PET-OMAD-S (machine-learned potential) run on KCNSe in Pbcm finished: atomic volume = 22.1 Å³ per atom
PBEsol run on (100) Ba2Sr2P2O surface in I4/mmm, 9.6 Å thick finished: γ_surf = 0.66 J/m^2
HSE06 run on (11-20) Ag2PbMnCl6 surface in R-3, 13.3 Å thick finished: CBM depth below vacuum = 3.14 eV
rVV10 run on Zr2TiS6 in C2/m finished: hole eff. mass (directional harmonic avg.) = 0.647 mₑ, Hill-averaged shear modulus G_H = 24.81 GPa, Hill-averaged Young's modulus = 61.69 GPa, Poisson's ratio (Voigt–Reuss–Hill average) = 0.243
r2SCAN run on HfIn2 in P4/mmm finished: electronic density of states near the Fermi level (within about 0.4 eV) = 0.654 states/eV per atom
r²SCAN+D3(BJ)-ATM run on Zn4HfSnO8 in P2/m, point defect S_O (next to 2 Sn and 2 Zn), 1 out of 16 finished: substitutional energy = 2.84 eV
PBEsol run on V3FeMn2Ge2N2 in Fmm2 (remark: doubtful) finished: theoretical density = 7.329 g/cm³, mean nearest-neighbour distance = 2.004 Å, length of lattice vector a = 7.500 Å, b-axis lattice constant = 7.673 Å, cell parameter along the c axis = 7.746 Å, avg. distance from Fe to its 2 NNs = 1.850 Å
LDA run on BaAlGaB2O7 in R3 (remark: doubtful: it includes the strain energy of another functional's geometry) finished: enthalpy of formation = -2.87 eV/atom
optB88-vdW run on SrIrNiSb2, (100) film, about 11 Å thick (on the ordered crystal's own axes), with Rh for the outermost Ir finished: E_vac − E_F = 4.11 eV
r2SCAN run on B2 VRu in Pm-3m, point defect Fe_V, 25% Fe doping finished: electronic density of states near the Fermi level (within about 0.4 eV) = 0.936 states/eV per atom, spin polarization near the Fermi level = 20.82 %, total spin moment m_s of the cell = 5.75 μB, maximum local spin moment = 3.395 μB
r²SCAN+rVV10 run on Nb5Si2P in Fmmm, Zn substituting for Si, 1 in 8 finished: electronic density of states near the Fermi level (within about 0.4 eV) = 0.440 states/eV per atom
HSE06 run on SrIn4Ga3 in P4/mmm finished: electronic density of states near the Fermi level (within about 0.4 eV) = 0.297 states/eV per atom
MACE-MPA-0 (machine-learned potential) run on Ta5V2C7 in R-3m finished: enthalpy of formation = -0.57 eV/atom
PBEsol run on titanium monoxide (TiO) in Pm, point defect S_O (site 1 of 9), 1 out of 18 finished: substitutional energy = 4.63 eV
PET-MAD-S 1.6+D3(BJ) (machine-learned potential) run on Bi2SbSe3 in P-3m1, neutral point defect V_Sb, 36-atom supercell, referenced to the pure elements finished: defect formation energy = 1.80 eV
r2SCAN run on Nb5Te4 in I4/m, point defect Rh_Nb (12-fold site), 1 out of 15 (remark: doubtful: the cells may differ in a second way, such as a distortion that only some of them made, so their differences needn't come from the stated change) finished: length of lattice vector a = 10.34 Å, cell parameter along the c axis = 4.020 Å, average nearest-neighbor distance at the 12-coordinate dopant site = 2.885 Å, atomic volume change ΔΩ/Ω_0 = 7.603 %
r2SCAN run on ScHf3Zn8 in P3m1, neutral point defect V_Hf (next to 4 Hf and 12 Zn), 36-atom supercell, referenced to the pure elements finished: defect formation energy = 1.83 eV
r2SCAN run on SrRuCoO6 in P312, neutral Sr interstitial, 27-atom cell, from the pure elements finished: defect formation energy = -3.84 eV
r2SCAN run on Sc2Pd5Al in Pbam, W substituting for Sc, 1 in 8 finished: length of lattice vector a = 5.574 Å, b-axis lattice constant = 10.93 Å, cell parameter along the c axis = 4.123 Å, average nearest-neighbor distance at the 12-coordinate dopant site = 2.792 Å, atomic volume change ΔΩ/Ω_0 = -0.473 %
r²SCAN+D3(BJ) run on InGaSe3 in C2/m, neutral point defect V_Se (4-fold site), 30-atom supercell, referenced to the pure elements finished: defect formation energy = 2.19 eV
PBEsol run on cesium tin(IV) chloride (Cs2SnCl6) in P-3m1, neutral point defect Sn_i, 27-atom supercell, referenced to the pure elements finished: defect formation energy = -0.04 eV
r2SCAN run on (10-10) Os2B3 surface in P63/mmc, 7.6 Å thick finished: E_vac − E_F = 5.21 eV
HSE06 run on Ti2Ag3 in P4/nmm finished: net magnetization = 0.17 μ_B/atom
MEAM (force field) run on Mn2Fe5Co in I4mm finished: K_0 = 171 GPa
r²SCAN+SOC run on CuAl2-type dichromium boride finished: electronic density of states near the Fermi level (within about 0.4 eV) = 0.744 states/eV per atom
optPBE-vdW run on Mo2CrMn3 in R-3m, point defect Ni_Cr, 1 out of 4 finished: electronic density of states near the Fermi level (within about 0.4 eV) = 1.310 states/eV per atom
PBEsol run on CdZn2Se3 in Cc, (010) surface, 18.4 Å film finished: CBM depth below vacuum = 4.34 eV
r2SCAN run on Ba5Pd2Bi in Fmmm, neutral point defect Pd_i, supercell size: 32 atoms finished: maximum host-atom displacement Δr_max = 0.840 Å
LDA run on (001) NiCu3 surface in Pmmn, 12.9 Å thick (remark: doubtful) finished: electronic density of states near the Fermi level (within about 0.2 eV) = 0.436 states/eV per atom
DD-r²SCANH run on Na2RaSnSe4 in I-42m finished: calculated VBM–CBM gap = 3.35 eV
LDA run on InAlPSb in P21/m, neutral point defect V_Al, supercell size: 32 atoms finished: electronic density of states near the Fermi level (within about 0.4 eV) = 0.376 states/eV per atom
PBEsol run on CuIn5 in I4/mcm finished: K_0 = 54 GPa